InZn2Zr3 (space group P4/mmm) was studied in PBEsol, where its density of states within about 0.2 eV of the Fermi level equals 0.805 states/eV per atom, its shear modulus (Hill average) equals 47.96 GPa, its Young's modulus (Hill average) equals 125.4 GPa, its elastic constant C11 equals 144.7 GPa, its elastic constant C12 equals 88.05 GPa and its elastic constant C13 equals 89.61 GPa.
Within HSE06, TiAgCu4 (space group F-43m) is found to have a volume of 13.5 Å³ per atom.